DFT results

Compound & Case & Theory & Remark & Result \\
\hline
free-standing ZrO$_2$ slab (parent phase: polar orthorhombic Pca21, orientation: (101), cation layers: 8) & ε$_{biaxial}$ = -3%, bare slab, polar axis ∥ [001], +/− faces defined by as-cut P & r2SCAN+rVV10 & not checked against measurements; the film left that phase as it relaxed, and what it became depends on the search; the k-mesh can miss a band edge & ionization potential E$_{vac}$ − E$_{VBM}$ at the positively polarized surface 6.09 eV; ionization potential (IP) of the negative polar face 6.09 eV; EA (positive polar face) 2.71 eV; electron affinity (EA) on the face with negative polarisation charge 2.71 eV; calculated band-gap energy (counting any surface states) 3.39 eV \\
a free-standing (-111) film of 6 cation layers cut from monoclinic (P21/c) Hf0.5Zr0.5O2 & Hf and Zr in alternate planes, bare, doped with 2 N for O and 1 O vacancy per 44 Å² cell, dopants in the middle layers & one-shot HSE06 on r2SCAN+rVV10 orbitals and geometries & not checked against measurements; the k-mesh can miss a band edge & ionisation energy I measured to the upper of the slab's two vacuum levels 7.67 eV; ionisation potential referenced to the lower of the two faces' vacuum levels 7.40 eV; electron affinity (EA) at the higher-vacuum-level face 3.29 eV; χ (surface with lower E$_{vac}$) 3.02 eV; calculated band-gap energy (counting any surface states) 4.38 eV \\
free-standing ($\bar{1}$11) slab of monoclinic (P21/c) HfO$_2$ with 10 cation layers & no adsorbates & r2SCAN+rVV10 & the same calculation in HSE06 missed its lab check; the k-mesh can miss a band edge & E$_{vac}$ − E$_{VBM}$(bulk) averaged over both surfaces 7.30 eV \\
unsupported (101) thin film of I41/amd anatase TiO$_2$ with a thickness of 4 metal-atom layers & cell: 2×1, cell area: 39 Å², NH$_3$ uptake: 1 per face per cell & r2SCAN+rVV10 & not checked against measurements; sensitive to the arrangement of H; the k-mesh can miss a band edge & ionisation energy I measured to the upper of the slab's two vacuum levels 5.77 eV; ionisation potential referenced to the lower of the two faces' vacuum levels 5.73 eV; electron affinity (EA) at the higher-vacuum-level face 3.06 eV; χ (surface with lower E$_{vac}$) 3.03 eV; calculated band-gap energy (counting any surface states) 2.70 eV \\
a free-standing (100) film of 5 cation layers cut from rutile (P42/mnm) GeO2 & bare & r2SCAN+rVV10 & the same calculation in HSE06 missed its lab check; the k-mesh can miss a band edge & E$_{vac}$ − E$_{VBM}$(bulk) averaged over both surfaces 8.65 eV \\
free-standing (110) film of 5 cation layers cut from zinc blende (F-43m) ZnO & indices based on a 4.5 × 4.5 × 4.5 Å unit cell, bare surfaces & r2SCAN+rVV10 & not checked against measurements; the k-mesh can miss a band edge & ionisation energy I (mean of top and bottom faces) 6.07 eV; E$_{ea}$ averaged over the two sides 4.50 eV; calculated band-gap energy (counting any surface states) 1.57 eV \\
free-standing (0001) film of 6 cation layers cut from hexagonal (P-3m1) La2O3 & indices based on a 3.9 × 3.9 × 6.1 Å unit cell, bare surfaces & HSE06 on r2SCAN+rVV10 geometries & not checked against measurements; the k-mesh can miss a band edge & ionisation energy I (mean of top and bottom faces) 6.34 eV; E$_{ea}$ averaged over the two sides 1.02 eV; calculated band-gap energy (counting any surface states) 5.32 eV \\
(100) slab in vacuum with 8 cation layers cleaved from bulk rock-salt AlN (space group Fm-3m) & no adsorbates & one-shot HSE06 on r2SCAN+rVV10 orbitals and geometries & not checked against measurements; the k-mesh can miss a band edge & ionisation energy I (mean of top and bottom faces) 5.47 eV; E$_{ea}$ averaged over the two sides 1.05 eV; calculated band-gap energy (counting any surface states) 4.42 eV \\
(100) slab in vacuum with 6 cation layers cleaved from bulk θ-Al$_2$O$_3$ (space group C2/m) & indexed on a 11.8 × 2.9 × 5.6 Å cell, 2×1 cell, with 2 × (O replaced by NH) on each face per 33 Å² cell & r2SCAN+rVV10 & the same calculation in HSE06 missed its lab check; sensitive to the arrangement of H; the k-mesh can miss a band edge & E$_{vac}$ − E$_{VBM}$(bulk) averaged over both surfaces 5.81 eV \\
substrate-free film of 6 cation layers cut parallel to (10$\bar{1}$0) from a wurtzite-type GaN crystal (P63mc) & cell: 2×1, cell area: 33 Å², NH$_3$ uptake: 1 per face per cell & one-shot HSE06 on r2SCAN+rVV10 orbitals and geometries & not checked against measurements; sensitive to the arrangement of H; the k-mesh can miss a band edge & ionisation energy I (mean of top and bottom faces) 5.95 eV; E$_{ea}$ averaged over the two sides 2.75 eV; calculated band-gap energy (counting any surface states) 3.20 eV \\
freestanding (100)-oriented rutile SnO$_2$ (P42/mnm) film 4 cation layers thick & no adsorbates & r2SCAN+rVV10 & not checked against measurements; the k-mesh can miss a band edge & ionisation energy I (mean of top and bottom faces) 8.41 eV; E$_{ea}$ averaged over the two sides 6.21 eV; calculated band-gap energy (counting any surface states) 2.20 eV \\
(210) slab in vacuum with 5 cation layers cleaved from bulk rock-salt MgO (space group Fm-3m) & no adsorbates & HSE06 on r2SCAN+rVV10 geometries & this method missed its lab check; the k-mesh can miss a band edge & E$_{vac}$ − E$_{VBM}$(bulk) averaged over both surfaces 5.94 eV \\
freestanding (110)-oriented cubic fluorite CeO$_2$ (Fm-3m) film 8 cation layers thick & 1 H$_2$O adsorbed on each surface per 42 Å² cell & r2SCAN+rVV10 & the same calculation in HSE06 missed its lab check; sensitive to the arrangement of H; the k-mesh can miss a band edge & E$_{vac}$ − E$_{VBM}$(bulk) on the side with the higher vacuum level 6.40 eV; ionization energy from the bulk VBM at the surface with the lower vacuum level 6.35 eV \\
a free-standing (-201) film of 6 cation layers cut from β (C2/m) Ga2O3 & indexed on a 12.2 × 3.0 × 5.8 Å cell, 2×1 cell, with 2 H2O taken up on each face per 45 Å² cell & one-shot HSE06 on r2SCAN+rVV10 orbitals and geometries & this method missed its lab check; sensitive to the arrangement of H; the k-mesh can miss a band edge & E$_{vac}$ − E$_{VBM}$(bulk) averaged over both surfaces 8.84 eV \\
a free-standing (001) film of 6 cation layers cut from polar orthorhombic (Pca21) HfO2 & polar axis c, 1×2 cell, with 2 × (OH⁻ added on the positive face and H⁺ added on the negative face), doped with 2 La for Hf and 1 O vacancy per 52 Å² cell, dopants in the outermost cation layer at the polarization's negative face & one-shot HSE06 on r2SCAN+rVV10 orbitals and geometries & not checked against measurements; includes a lasting rearrangement of the host; sensitive to the arrangement of H; the k-mesh can miss a band edge & ionization potential E$_{vac}$ − E$_{VBM}$ at the positively polarized surface 7.42 eV; ionization potential (IP) of the negative polar face 5.91 eV; EA (positive polar face) 2.33 eV; electron affinity (EA) on the face with negative polarisation charge 0.82 eV; calculated band-gap energy (counting any surface states) 5.09 eV \\
free-standing ($\bar{1}$11) slab of monoclinic (P21/c) ZrO$_2$ with 6 cation layers & bare, doped with 1 Al for Zr and 1 interstitial H per 44 Å² cell, dopants in the middle layers & r2SCAN+rVV10 & not checked against measurements; the k-mesh can miss a band edge & ionisation energy I measured to the upper of the slab's two vacuum levels 6.85 eV; ionisation potential referenced to the lower of the two faces' vacuum levels 6.63 eV; electron affinity (EA) at the higher-vacuum-level face 3.01 eV; χ (surface with lower E$_{vac}$) 2.79 eV; calculated band-gap energy (counting any surface states) 3.84 eV \\